First-principles data

Task: estimate the PBEsol ΔSCF on r2SCAN+rVV10 geometries result for a Ta atom (bonded to 5 Cl, and to O of the surface) of intact adsorbed TaCl5 on α-quartz SiO2(0001) with 9.7 geminal silanols per nm² (coverage 0.70 per nm²) (remark: its lab check passed, but had no case like this; its calibration, in a metal, may not carry over; less sure for a transition metal in a compound).
Answer: E$_{B}$(Ta 4f7/2) (adsorbate-free surface E$_{vac}$ = 0, calibrated to one experimental line) 32.37 eV

Task: estimate the harmonic transition-state theory on RPBE//rev-vdW-DF2 result for the decomposition of surface-bound CH$_{3}$OH to surface-bound CH$_{2}$OH and H on Rh(111) with 6.0 coadsorbed Cl atoms per nm² (slab area 1.01 × 10⁻¹⁴ cm² per cell).
Answer: lg(k$_{fwd}$/s⁻¹) at 200 °C 3.1, lg(k$_{fwd}$/s⁻¹) at 300 °C 4.7, lg(k$_{fwd}$/s⁻¹) at 400 °C 5.8 and 300 °C reverse rate constant per site at unit coverages, log10(k/s⁻¹) 8.5